First-principles data

unimolecular rate theory on PBE0-D3(BJ) gives gaseous WBr3 (10 Pa mixed with 100 Pa of N2) (remark: the same calculation in ωB97M-V missed its lab check on main-group rates; a ground state's spin is unsure) an upper-limit log10 k_tot (k_tot in s⁻¹), single-step unimolecular dissociation, all channels, 100 °C of -36.3, an upper-limit log10 k_tot (k_tot in s⁻¹), single-step unimolecular dissociation, all channels, 200 °C of -26.0, an upper-limit log10 k_tot (k_tot in s⁻¹), single-step unimolecular dissociation, all channels, 300 °C of -19.4 and an upper-limit log10 k_tot (k_tot in s⁻¹), single-step unimolecular dissociation, all channels, 400 °C of -14.8. unimolecular rate theory on CCSD(T)//PBE0-D3(BJ) gives gaseous Sc(Me-amd)Cp2 (10 Pa in 100 Pa of N2, Me-amd: N,N'-dimethylacetamidinate) (remark: the same calculation in ωB97M-V missed its lab check on main-group rates; faster routes may be missing) an upper-limit log10 k_tot (k_tot in s⁻¹), single-step unimolecular dissociation, all channels, 100 °C of -22.6, an upper-limit log10 k_tot (k_tot in s⁻¹), single-step unimolecular dissociation, all channels, 200 °C of -14.2, an upper-limit log10 k_tot (k_tot in s⁻¹), single-step unimolecular dissociation, all channels, 300 °C of -9.4, an upper-limit log10 k_tot (k_tot in s⁻¹), single-step unimolecular dissociation, all channels, 400 °C of -6.0 and a temperature where the upper bound to the summed rate of one-step unimolecular decomposition pathways equals 0.01 s⁻¹ of 575 °C. unimolecular rate theory on CCSD(T)//PBE0-D3(BJ) predicts that gaseous Rh(CH2CHCHCH2)Cp (10 Pa in 100 Pa of N2) (remark: the same calculation in ωB97M-V missed its lab check on main-group rates; the fastest channel needs a change of spin, so may be far slower) has an upper-limit log10 k_tot (k_tot in s⁻¹), single-step unimolecular dissociation, all channels, 100 °C of -28.8, an upper-limit log10 k_tot (k_tot in s⁻¹), single-step unimolecular dissociation, all channels, 200 °C of -18.4, an upper-limit log10 k_tot (k_tot in s⁻¹), single-step unimolecular dissociation, all channels, 300 °C of -11.7, an upper-limit log10 k_tot (k_tot in s⁻¹), single-step unimolecular dissociation, all channels, 400 °C of -6.9 and a temperature where the upper bound to the summed rate of one-step unimolecular decomposition pathways equals 0.01 s⁻¹ of 550 °C. unimolecular rate theory on PBE0-D3(BJ) predicts that gaseous SiO (10 Pa mixed with 100 Pa of N2) (remark: the same calculation in ωB97M-V missed its lab check on main-group rates) has an upper-limit log10 k_tot (k_tot in s⁻¹), single-step unimolecular dissociation, all channels, 100 °C of -98.6, an upper-limit log10 k_tot (k_tot in s⁻¹), single-step unimolecular dissociation, all channels, 200 °C of -76.3, an upper-limit log10 k_tot (k_tot in s⁻¹), single-step unimolecular dissociation, all channels, 300 °C of -61.9 and an upper-limit log10 k_tot (k_tot in s⁻¹), single-step unimolecular dissociation, all channels, 400 °C of -51.7. unimolecular rate theory on PBE0-D3(BJ) gives gaseous Ru(CO)5 (10 Pa mixed with 100 Pa of N2) (remark: the same calculation in ωB97M-V missed its lab check on main-group rates) an upper-limit log10 k_tot (k_tot in s⁻¹), single-step unimolecular dissociation, all channels, 100 °C of -1.1, an upper-limit log10 k_tot (k_tot in s⁻¹), single-step unimolecular dissociation, all channels, 200 °C of 2.6, an upper-limit log10 k_tot (k_tot in s⁻¹), single-step unimolecular dissociation, all channels, 300 °C of 4.4, an upper-limit log10 k_tot (k_tot in s⁻¹), single-step unimolecular dissociation, all channels, 400 °C of 5.4 and a temperature where the upper bound to the summed rate of one-step unimolecular decomposition pathways equals 0.01 s⁻¹ of 85 °C. unimolecular rate theory on ωB97M(2)//PBE0-D3(BJ) predicts that gaseous SiBr4 (10 Pa mixed with 100 Pa of N2) (remark: the same calculation in ωB97M-V missed its lab check on main-group rates) has an upper-limit log10 k_tot (k_tot in s⁻¹), single-step unimolecular dissociation, all channels, 100 °C of -34.4, an upper-limit log10 k_tot (k_tot in s⁻¹), single-step unimolecular dissociation, all channels, 200 °C of -23.9, an upper-limit log10 k_tot (k_tot in s⁻¹), single-step unimolecular dissociation, all channels, 300 °C of -17.3 and an upper-limit log10 k_tot (k_tot in s⁻¹), single-step unimolecular dissociation, all channels, 400 °C of -12.7. unimolecular rate theory on ωB97M(2)//PBE0-D3(BJ) predicts that gaseous MoO2 (10 Pa mixed with 100 Pa of N2) (remark: the same calculation in ωB97M-V missed its lab check on main-group rates) has an upper-limit log10 k_tot (k_tot in s⁻¹), single-step unimolecular dissociation, all channels, 100 °C of -79.5, an upper-limit log10 k_tot (k_tot in s⁻¹), single-step unimolecular dissociation, all channels, 200 °C of -60.6, an upper-limit log10 k_tot (k_tot in s⁻¹), single-step unimolecular dissociation, all channels, 300 °C of -48.4 and an upper-limit log10 k_tot (k_tot in s⁻¹), single-step unimolecular dissociation, all channels, 400 °C of -39.8. unimolecular rate theory on PBE0-D3(BJ) gives gaseous RhCp(CO)2 (10 Pa mixed with 100 Pa of N2) (remark: the same calculation in ωB97M-V missed its lab check on main-group rates; a ground state's spin is unsure) an upper-limit log10 k_tot (k_tot in s⁻¹), single-step unimolecular dissociation, all channels, 100 °C of -15.4, an upper-limit log10 k_tot (k_tot in s⁻¹), single-step unimolecular dissociation, all channels, 200 °C of -8.3, an upper-limit log10 k_tot (k_tot in s⁻¹), single-step unimolecular dissociation, all channels, 300 °C of -3.7, an upper-limit log10 k_tot (k_tot in s⁻¹), single-step unimolecular dissociation, all channels, 400 °C of -0.5 and a temperature where the upper bound to the summed rate of one-step unimolecular decomposition pathways equals 0.01 s⁻¹ of 350 °C. unimolecular rate theory on PBE0-D3(BJ) gives gaseous NbF3 (10 Pa mixed with 100 Pa of N2) (remark: the same calculation in ωB97M-V missed its lab check on main-group rates; a ground state's spin is unsure) an upper-limit log10 k_tot (k_tot in s⁻¹), single-step unimolecular dissociation, all channels, 100 °C of -60.9, an upper-limit log10 k_tot (k_tot in s⁻¹), single-step unimolecular dissociation, all channels, 200 °C of -45.2, an upper-limit log10 k_tot (k_tot in s⁻¹), single-step unimolecular dissociation, all channels, 300 °C of -35.1 and an upper-limit log10 k_tot (k_tot in s⁻¹), single-step unimolecular dissociation, all channels, 400 °C of -28.0. unimolecular rate theory on ωB97M-V//PBE0-D3(BJ) gives gaseous CH3NHCN (10 Pa in 100 Pa of N2) (remark: this method missed its lab check on main-group rates; faster routes may be missing) an upper-limit log10 k_tot (k_tot in s⁻¹), single-step unimolecular dissociation, all channels, 100 °C of -27.0, an upper-limit log10 k_tot (k_tot in s⁻¹), single-step unimolecular dissociation, all channels, 200 °C of -17.8, an upper-limit log10 k_tot (k_tot in s⁻¹), single-step unimolecular dissociation, all channels, 300 °C of -11.9, an upper-limit log10 k_tot (k_tot in s⁻¹), single-step unimolecular dissociation, all channels, 400 °C of -7.9 and a temperature where the upper bound to the summed rate of one-step unimolecular decomposition pathways equals 0.01 s⁻¹ of 650 °C. unimolecular rate theory on r²SCAN-D4//PBE0-D3(BJ) gives gaseous MoOCl3 (10 Pa mixed with 100 Pa of N2) (remark: the same calculation in ωB97M-V missed its lab check on main-group rates; faster routes may be missing) an upper-limit log10 k_tot (k_tot in s⁻¹), single-step unimolecular dissociation, all channels, 100 °C of -32.3, an upper-limit log10 k_tot (k_tot in s⁻¹), single-step unimolecular dissociation, all channels, 200 °C of -22.2, an upper-limit log10 k_tot (k_tot in s⁻¹), single-step unimolecular dissociation, all channels, 300 °C of -15.8 and an upper-limit log10 k_tot (k_tot in s⁻¹), single-step unimolecular dissociation, all channels, 400 °C of -11.4. unimolecular rate theory on PBE0-D3(BJ) gives gaseous RuO3 (10 Pa in 100 Pa of N2) (remark: the same calculation in ωB97M-V missed its lab check on main-group rates; the fastest channel needs a change of spin, so may be far slower) an upper-limit log10 k_tot (k_tot in s⁻¹), single-step unimolecular dissociation, all channels, 100 °C of -39.8, an upper-limit log10 k_tot (k_tot in s⁻¹), single-step unimolecular dissociation, all channels, 200 °C of -28.8, an upper-limit log10 k_tot (k_tot in s⁻¹), single-step unimolecular dissociation, all channels, 300 °C of -21.7 and an upper-limit log10 k_tot (k_tot in s⁻¹), single-step unimolecular dissociation, all channels, 400 °C of -16.8.